Calculated properties

At the PBE level, HfVNiSi2 in #119 (remark: doubtful: it includes the strain energy of another functional's geometry) shows an E_f of -0.51 eV per atom.